Simulation summary

Calculations on a sheet of MgSc2Br6 (C2/m) (2 layers) with optB88-vdW yield a density of states within about 0.2 eV of the Fermi energy of 0.658 states/eV per atom.
With rev-vdW-DF2, we obtain for the (110) surface of TiTaMoAl (P4mm) (4.6 Å film) a density of states within about 0.2 eV of the Fermi energy of 1.198 states/eV per atom.
Calculations on the (100) surface of TiVAl2 (I4/mmm) (11.6 Å film) with PBEsol yield a density of states within about 0.2 eV of the Fermi energy of 0.739 states/eV per atom.
Calculations on tetragonal AgCaBa4(110) surface (#123) (8.7 Å film) with r2SCAN yield a density of states within about 0.2 eV of the Fermi energy of 1.384 states/eV per atom.